First-principles data

AgAl<sub>2</sub>Te<sub>4</sub> (space group P-42m, No. 111), neutral Ag vacancy, 28-atom simulation cell by DFT (r2SCAN) => mean outward shift of the defect site's first shell of neighbours -0.431 Å, largest shift of a host atom 0.842 Å
MgSn<sub>2</sub>Y (space group I-42m, No. 121), neutral Mg vacancy, 32-atom simulation cell by DFT (r2SCAN) => mean outward shift of the defect site's first shell of neighbours -0.034 Å, largest shift of a host atom 0.110 Å
Ni<sub>3</sub>Pt<sub>2</sub>Sn<sub>4</sub> (space group P3m1, No. 156), neutral Ni vacancy (next to 2 Pt and 6 Sn), 36-atom simulation cell by DFT (r2SCAN) => mean outward shift of the defect site's first shell of neighbours -0.014 Å, largest shift of a host atom 0.064 Å
AgPt<sub>5</sub>Zn<sub>6</sub> (space group Cmmm, No. 65), neutral Pt vacancy (site 3 of 3), 36-atom simulation cell by DFT (r2SCAN) => mean outward shift of the defect site's first shell of neighbours -0.020 Å, largest shift of a host atom 0.072 Å